DFT (r2SCAN) gives an O atom (bonded to 1 In and 3 Zn; 3.47 Å from the defect) at interstitial H (charge -1; as a hydroxyl; nearest metals Zn at 2.4 Å, Zn at 2.4 Å, In at 2.6 Å, In at 2.7 Å and Zn at 2.7 Å) in amorphous indium-zinc oxide (1:2 In:Zn) (remark: such values missed their lab check; a learned potential made the glass; it may ionize in a larger cell; metals trap two of the electrons, and in HSE06 such forms are almost never as stable as charge +1; includes a lasting rearrangement of the glass) a ¹⁷O NMR quadrupolar coupling parameter C_Q of -2.94 MHz and a quadrupolar asymmetry of 0.47.
HSE06 on r2SCAN geometries gives an O atom (bonded to 3 Ga at 1.80 to 2.03 Å) in amorphous InGaZnO_x (In/Ga/Zn molar ratio 1/4/1) (defect-free, quenched sample 6) (remark: such values missed their lab check; a learned potential made the glass) a ¹⁷O NMR quadrupolar coupling parameter C_Q of 5.08 MHz.
HSE06 on r2SCAN geometries predicts that an O atom (bonded to 2 In, 1 Ga and 1 Zn; 2.96 Å from the defect) at interstitial H (charge -1; as H on metal; nearest metals Ga at 1.6 Å, Ga at 2.9 Å, In at 3.0 Å, Zn at 3.5 Å and Ga at 3.5 Å) in amorphous In-Ga-Zn oxide (In:Ga:Zn = 3:2:1) (remark: such values missed their lab check; a learned potential made the glass; usually not the lowest form at this charge) has a ¹⁷O NMR quadrupolar coupling parameter C_Q of -1.97 MHz.
DFT (r2SCAN) gives an O atom (bonded to 3 In and 1 Zn; 2.88 Å from the defect) at an O vacancy (charge 0; the missing O was bonded to 1 In, 1 Ga and 1 Zn; nearest metals Ga at 1.4 Å, Zn at 1.6 Å, In at 2.1 Å, Zn at 3.3 Å and Zn at 3.4 Å) in amorphous InGaZnO_x (In/Ga/Zn molar ratio 5/1/3) (remark: such values missed their lab check; a learned potential made the glass) a ¹⁷O NMR quadrupolar coupling parameter C_Q of 2.05 MHz and a quadrupolar asymmetry of 0.84.
DFT (r2SCAN) gives an O atom (bonded to 3 In and 1 Zn at 1.93 to 2.20 Å) in amorphous indium-zinc oxide (2:1 In:Zn) (defect-free, quenched sample 5) (remark: such values missed their lab check; a learned potential made the glass) a ¹⁷O NMR quadrupolar coupling parameter C_Q of 0.85 MHz and a quadrupolar asymmetry of 0.78.
LAK on r2SCAN geometries gives an O atom (bonded to 1 Ga and 3 Zn; 3.30 Å from the defect) at interstitial H (charge +1; as a hydroxyl; nearest metals Zn at 2.3 Å, Zn at 2.5 Å, Ga at 2.6 Å, Zn at 2.8 Å and Ga at 2.9 Å) in amorphous Ga-Zn oxide (Ga:Zn = 1:2) (remark: such values missed their lab check; a learned potential made the glass; includes a lasting rearrangement of the glass; the sign means little, as η is near 1) a ¹⁷O NMR quadrupolar coupling parameter C_Q of 1.88 MHz.
LAK on r2SCAN geometries gives an O atom (bonded to 3 In and 1 Zn; 3.67 Å from the defect) at an O vacancy holding one H (charge -1; as H on metal; the missing O was bonded to 3 In; nearest metals In at 1.7 Å, In at 2.0 Å, In at 2.3 Å, In at 2.9 Å and Zn at 3.4 Å) in amorphous indium-zinc oxide (5:1 In:Zn) (remark: such values missed their lab check; a learned potential made the glass; the structure isn't a minimum in HSE06; it may ionize in a larger cell; metals trap two of the electrons, and in HSE06 such forms are almost never as stable as charge +1; the sign means little, as η is near 1) a ¹⁷O NMR quadrupolar coupling parameter C_Q of -1.93 MHz.
DFT (r2SCAN) predicts that an O atom (neighbours Ga at 1.85 Å (which has 4 O), Ga at 1.89 Å (4 O), In at 2.13 Å (5 O); 2.38 Å from the defect) at an O vacancy (charge +2; the missing O was bonded to 1 In and 2 Ga; nearest metals Ga at 1.9 Å, In at 2.2 Å, Ga at 2.3 Å, Ga at 3.2 Å and Ga at 3.3 Å) in amorphous indium-gallium oxide (1:5 In:Ga) (remark: such values missed their lab check; a learned potential made the glass) has a ¹⁷O NMR quadrupolar coupling parameter C_Q of 6.61 MHz and a quadrupolar asymmetry of 0.20.
LAK on r2SCAN geometries gives an O atom (of a hydroxyl; neighbours Ga at 1.95 Å (which has 5 O), Ga at 1.99 Å (5 O); H at 0.974 Å; 0.97 Å from the defect) at interstitial H (charge +1; as a hydroxyl; nearest metals Ga at 2.5 Å, Ga at 2.5 Å, Ga at 3.3 Å, Zn at 3.4 Å and Ga at 3.5 Å) in amorphous In-Ga-Zn oxide (In:Ga:Zn = 1:3:2) (remark: such values missed their lab check; a learned potential made the glass) a ¹⁷O NMR quadrupolar coupling parameter C_Q of 8.39 MHz and a quadrupolar asymmetry of 0.63.
DFT (r2SCAN) predicts that an O atom (bonded to 2 In and 1 Zn; 2.93 Å from the defect) at an O vacancy holding one H (charge -1; as H on metal; the missing O was bonded to 3 In and 1 Zn; nearest metals In at 1.7 Å, Zn at 1.7 Å, In at 2.1 Å, In at 2.5 Å and Ga at 3.6 Å) in amorphous InGaZnO4 (a-InGaZnO4) (remark: such values missed their lab check; a learned potential made the glass; it may ionize in a larger cell; metals trap two of the electrons, and in HSE06 such forms are almost never as stable as charge +1) has a ¹⁷O NMR quadrupolar coupling parameter C_Q of 5.28 MHz and a quadrupolar asymmetry of 0.53.
DFT (r2SCAN) predicts that an O atom (neighbours Ga at 1.83 Å (which has 4 O), Ga at 1.87 Å (4 O), Ga at 2.18 Å (6 O); 2.01 Å from the defect) at an O vacancy (charge +2; the missing O was bonded to 2 Ga and 1 Zn; nearest metals Zn at 1.6 Å, Ga at 2.2 Å, Ga at 2.6 Å, Zn at 3.2 Å and Ga at 3.3 Å) in amorphous Ga-Zn oxide (Ga:Zn = 1:1) (remark: such values missed their lab check; a learned potential made the glass; includes a lasting rearrangement of the glass) has a ¹⁷O NMR quadrupolar coupling parameter C_Q of 4.85 MHz and a quadrupolar asymmetry of 0.76.
DFT (r2SCAN) gives an O atom (bonded to 5 Zn; 2.73 Å from the defect) at an O vacancy with one H 2.5 Å away (charge -1; as H on metal; the missing O was bonded to 1 In and 3 Zn; the metals nearest to the vacant site are Zn at 1.5 Å, Zn at 1.7 Å, In at 2.1 Å, Zn at 2.1 Å and Zn at 3.1 Å) in amorphous In-Zn oxide (In:Zn = 1:3) (remark: such values missed their lab check; a learned potential made the glass; it may ionize in a larger cell; metals trap two of the electrons, and in HSE06 such forms are almost never as stable as charge +1) a ¹⁷O NMR quadrupolar coupling parameter C_Q of 1.72 MHz and a quadrupolar asymmetry of 0.20.